{"compound": "tetragonal CuGa2AsS2", "space_group": "I-4m2, no. 119", "system": "(100) slab", "method": "the study of adsorption in HSE06+D4 (starting from r2SCAN's structures)", "E_ads of NH3 (HSE06+D4) [eV]": -1.77}
{"compound": "brownmillerite Ca2Al2O5", "system": "(010) slab", "method": "the study of adsorption in HSE06+D4 (starting from r2SCAN's structures)", "E_ads of NH3 (HSE06+D4) [eV]": -1.84}